Simulation summary

Al2SiO5 in non-crystalline form, reaction Si-O + H2 → Si-H + H-O of one molecule with one Si-O bond, at one 1.61 Å bond picked for a low product, with the attacked Si bonded to 4 O, and the leaving O to 1 Si and 1 Al at an angle of 113° to the bond by PBE0-D3(BJ) on r2SCAN+rVV10 geometries (remark: not checked against measurements; a learned potential made the glass; other bonds change too; the search is unsure in glasses with a metal) → energy of the molecule beside the bond before it reacts (relative to the free gas and the empty glass) -0.21 eV
rhodium (space group No. 225), cleavage fracture on a (111) plane decorated with In_Rh substitutional defects, 4.0 In per nm² or 1 per 4 primitive cells of the plane, neutral cell, cut between atomic planes 2.19 Å apart by RPBE on rescaled r2SCAN geometries (remark: not checked against measurements; may be of another magnetic state) → relaxed work of separation (both faces together) 2.98 J/m²
bare C54-phase TiSi2(001), F atom (in F4Ta; bonded to Ta, and to Ti of the surface; one of 2 alike) of reacted TaF5 (split into F4Ta (on Si and Ti) and F (on Ti)), coverage 0.64 per nm² by r2SCAN+rVV10 (remark: the thin slab distorts; the surface is metastable, as it has a lower form; other products may be lower) → bond length F-Ta 2.05 Å, bond length F-Ti (to the surface) 2.04 Å, height above the adsorbate-free surface's top heavy atom 2.1 Å
short-circuited metal-insulator-metal stack (metal: Mo(110), insulator: wurtzite Al0.67Sc0.33N(0001)), 8 cation planes thick, ordered alloy with zigzag chains of the rarer cation, bcc Mo strained to fit the film, single domain, with 1/3 O added for each outermost cation at its top interface, polarized away from the top interface by PBEsol on r2SCAN+rVV10 geometries (remark: not checked against measurements; an interface reacted) → out-of-plane electric field in the film (negative if it opposes the polarization) 0.1 MV/cm
bare (100) surface of TiN, ordered monolayer of the amine C10H6F17N (R-NH2 → RNH2*, R = 1H,1H,2H,2H-perfluorodecyl), 3.74 molecules per nm², 2 per cell by rev-vdW-DF2 (remark: this kind of calculation missed its lab check; such changes were mostly too negative) → change in work function on coating -0.22 eV
amorphous indium gallium oxide with an atomic In:Ga ratio of 2:1, In atom (bonded to 5 O at 2.05 to 2.29 Å), defect-free, quenched sample 8 by LAK on r2SCAN geometries (remark: such values missed their lab check, which had only other elements; a learned potential made the glass) → quadrupole coupling C_Q of ¹¹⁵In -249 MHz
amorphous indium zinc oxide with an atomic In:Zn ratio of 2:1, O atom (bonded to 2 In and 2 Zn; to 2 In and 3 Zn without the defect; 3.72 Å from the defect) at interstitial H (charge -1; as a hydroxyl; nearest metals In at 2.4 Å, In at 2.6 Å, Zn at 2.7 Å, Zn at 2.7 Å and In at 2.8 Å) by DFT-r2SCAN (remark: such values missed their lab check; a learned potential made the glass; it may ionize in a larger cell; metals trap two of the electrons, and in HSE06 such forms are almost never as stable as charge +1) → quadrupole coupling C_Q of ¹⁷O -1.90 MHz, field-gradient asymmetry η 0.80
Cu(100) + 1.0 S/nm² (adsorbed on the bare surface), removal of one surface atom as Cu(g), 1.01 nm² cell by RPBE//r2SCAN+rVV10 (remark: not checked against measurements; an upper bound) → removal energy (at the easiest site found, with any ligands taken from the surface) 3.65 eV
titanium (space group No. 194), argon diffusing interstitially by DFT-r2SCAN (remark: not checked against measurements) → migration barrier for diffusion within the (001) plane (without zero-point energy) 0.93 eV, migration barrier for diffusion within the (001) plane (with zero-point energy) 0.91 eV
the reaction SiHCl3* → SiHCl2* + Cl* on Si-terminated TaSi2(10-12) precovered with 7.9 Br per nm², 1.53 nm² cell by rev-vdW-DF2 (remark: this method missed its lab check on clean surfaces' barriers; the surface itself rearranges; the layer rearranges into a lower form than its reference; the layer rearranges into a higher form than its reference, and a lower one may exist; the layer has a lower arrangement that the search missed; may include a further rebuilding of the surface; only an estimate, as no saddle converged) → reverse activation barrier from the separately adsorbed products 1.30 eV
reactant complex of the gas-phase protolysis MoH2(EtCp)2 + HCOOH → MoH(EtCp)2(HCOO) + H2, singlet by PBE0-D3(BJ)//ωB97X-D3(BJ) (remark: not checked against measurements) → enthalpy at 298 K relative to the separated reactants -41.8 kJ/mol
gas-phase reaction Ru(EtCp)(dmpd) + Si(NH2)4 → Ru(EtCp)(NH2) + Si(NH2)3(CH(C(CH2)(CH3))2), second reactant: a molecular model of an amino group; surface modeled: silicon nitride; dmpd: 2,4-dimethylpentadienyl by ωB97M-V//ωB97X-D3(BJ) (remark: not checked against measurements; another of the model's groups binds in the highest saddle, which may lie too low) → transition-state enthalpy at 298 K (relative to the separated reactants, singlet path, step 1 of 2) 198.3 kJ/mol
H elimination from adsorbed SiH4 to adsorbed SiH3 on Si-terminated IrSi(011) (lattice axes b < a < c) carrying 8.9 Cl/nm², 1.57 nm² cell by RPBE//rev-vdW-DF2 (remark: any barrier to entering the layer is left out) → energy of the transition state relative to the gas-phase reactant 1.26 eV
amorphous indium zinc oxide with an atomic In:Zn ratio of 5:1, In atom (neighbours O at 2.09, 2.15, 2.15, 2.19, 2.20 and 2.22 Å; nearest metal In at 3.07 Å; 2.77 Å from the defect) at interstitial H (charge +1; as a hydroxyl; nearest metals In at 2.6 Å, In at 2.6 Å, In at 2.6 Å, In at 2.8 Å and Zn at 2.8 Å) by DFT-r2SCAN (remark: not checked against measurements; a learned potential made the glass; includes a lasting rearrangement of the glass; without the cell's charged background, about 0.2 eV higher per unit of positive charge; with the core hole its sign may differ) → initial-state In 1s binding-energy shift (relative to its element's mean in the defect-free film) -0.40 eV, initial-state In 1s binding-energy shift (relative to the same atom without the defect) -0.26 eV
bare Mo(110) surface, ordered monolayer of the carboxylic acid C12H22O2 (R-COOH → RCOO* + ½ H2, R = undec-10-enyl), 4.77 molecules per nm², 1 per cell by rev-vdW-DF2 (remark: a carboxylate has bent over, and binds through its carbon too) → number of gauche bonds in the tails 0 per cell, mean number of bonds to the surface 6 per molecule, mean bond length from the molecule's O to the surface's Mo 2.17 Å, mean bond length from the molecule's C to the surface's Mo 2.45 Å
Ga at the Si site near the Si3N4-on-Al0.25Ga0.75N polar-face interfaces, 1.9 Å into the amorphous Si3N4 from interface 1, the metal face, (0001), of Al0.25Ga0.75N against Si3N4, at a site bonded to 4 N by DFT-r2SCAN (remark: one site in one model; shallow levels aren't counted; includes a wider rearrangement of the stack; the defect moves or rebonds away from this site) → stable charge with the Fermi level at the VBM of Al0.25Ga0.75N 1 e, stable charge with the Fermi level at the CBM of Al0.25Ga0.75N -1 e